Computed values

compound	system	theory	remark	result
O-deficient site (V_O) with added N close to the a-SiO<sub>2</sub>/a-InGaZnO<sub>4</sub> interface	within non-crystalline InGaZnO<sub>4</sub>, 3.3 Å from interface no. 1	HISS	one site in one model; a metastable level in HSE06; the glass itself may hold the carrier; the passivant doesn't stay bonded at the defect; includes a wider rearrangement of the stack; an unsure charge correction; its depth differs with its charge; the same calculation in HSE06 missed its lab check	ε(+4/+3) − E<sub>VBM</sub>, a-InGaZnO<sub>4</sub> 3.08 eV
an O vacancy near the interface of amorphous Al2O3 on amorphous InGaZnO4	5.1 Å into the amorphous Al2O3 from interface 2, at a site bonded to 3 Al	HISS	one site in one model; one charge is only metastable; the same calculation in HSE06 missed its lab check	ε(+1/0) − E<sub>VBM</sub>, a-InGaZnO<sub>4</sub> 3.79 eV